crystal	space group	theory	magnetic moment [μB/atom]
BiHf$_{15}$O$_{32}$	P1	r²SCAN	0.00
B$_{11}$Ti$_6$Tl	P$\bar{6}$m2	r²SCAN	0.00
AgBeGaTe$_3$	Cc	r2SCAN+rVV10	0.00
H$_8$RuSr	I4mm	r²SCAN	0.00
La$_2$NSb	P4/nmm	r2SCAN+rVV10	0.00
Zn2PtO4	Imma	HSE	0.00
Ca$_4$In$_7$O$_{16}$Rh	Pm	r²SCAN	0.00
CoTaTe$_2$	P2$_1$/c	r²SCAN	0.00
AlCaLi$_2$N$_4$NaSi	Pc	r²SCAN	0.00
Hf$_3$SSe	P4/nmm	r2SCAN+D4	0.00
S$_{29}$Ta$_{14}$	P1	r2SCAN+rVV10	0.00
RaSe$_5$Sn$_2$	P2$_1$/c	r2SCAN+rVV10	0.00
AgAs$_4$Ca$_2$Cd$_3$	Pm	r²SCAN	0.00
FeNaPt$_2$	Pnma	r²SCAN	0.00
AcH$_2$KN$_2$	Cm	r²SCAN	0.00
AsLa$_4$P$_3$	Pm$\bar{3}$m	r2SCAN+rVV10	0.00
Cr$_5$N$_6$	P6$_3$/mcm	r²SCAN	0.00
InScSe$_6$Si$_2$	R3	r2SCAN+rVV10	0.00
Co$_3$NiSi$_4$	P1	r²SCAN	0.00
F$_{22}$KrNb$_4$	P1	r2SCAN+rVV10	0.00
CoNiTe$_4$	P2/m	r²SCAN	0.00
AlRh$_4$Sc$_3$	R$\bar{3}$m	r²SCAN	0.00
stishovite (silicon dioxide)	P4$_2$/mnm	r2SCAN+rVV10	0.00
Ga3MoTe5	P312	r2SCAN+rVV10	0.00